At the DFT-LDA level, Sc2Rh4Au2B [#139] shows a D(E) averaged from about 0.2 eV below to about 0.2 eV above E_F of 0.475 states/eV per atom.